First-principles data

| crystal | space group | system | method | remark | result |
|---|---|---|---|---|---|
| C2H18CdN2O12S2 | P-1 | +1.6% biaxial strain in the (001) plane | HSE06+BSE | - | Eb (lowest direct exciton) 1.435 eV; photon energy of the first optically allowed exciton resonance 5.438 eV; n at 589 nm including e–h interaction 1.603 |
| monoclinic Fe3CoPt2 | C2/m, no. 12 | - | DFT-PBEsol | - | net magnetic moment μ 1.72 μB/atom |
| triclinic C14H6Mn2O6 | P-1, no. 2 | - | HSE06+BSE | - | Eb (lowest direct exciton) 2.156 eV; photon energy of the first optically allowed exciton resonance 1.795 eV |
| hexagonal Mn2Cu3Ge | P63/mmc, no. 194 | - | MS2 | not the ground state | net magnetic moment μ 1.35 μB/atom |
| orthorhombic Au4In | Imma, no. 74 | - | r2SCAN+rVV10 | - | formation energy from the elements -0.09 eV/atom |
| Ca3NiTiO6 | R-3c | - | DFT-r2SCAN | - | net magnetic moment μ 0.18 μB/atom |
| TiMn5Ge2 | P-4m2 | at 12 GPa | DFT-PBEsol | - | net magnetic moment μ 0.16 μB/atom |
| tetragonal LaCu4Sn2 | I4/mcm, no. 140 | - | PBEsol+D3 | doubtful: it includes the strain energy of another functional's geometry | formation energy from the elements -0.30 eV/atom |
| tetragonal Au2MnSiSe4 | I-42m, no. 121 | - | DFT-HSE06 | - | net magnetic moment μ 0.62 μB/atom |
| hexagonal Fe3TlGe2 | P6/mmm, no. 191 | - | DFT-PBEsol | not the ground state | net magnetic moment μ 0.71 μB/atom |
| orthorhombic Ta2TiMoSi4 | Pmm2, no. 25 | ε_[010] = +0.5%, uniaxial | DFT-r2SCAN | - | maximum first-shell Mo–neighbour separation r_max 2.588 Å; strain averaged over the two transverse directions -0.227 % |
| monoclinic ordered BaSn0.75Ge2.25 | Cm, no. 8 | ε_[001] = -1.6%, uniaxial | PET-OMat-S (machine-learned potential) | - | ΔE vs. the undeformed cell 1.383 meV per atom; σ (uniaxial, tension positive) -1.005 GPa |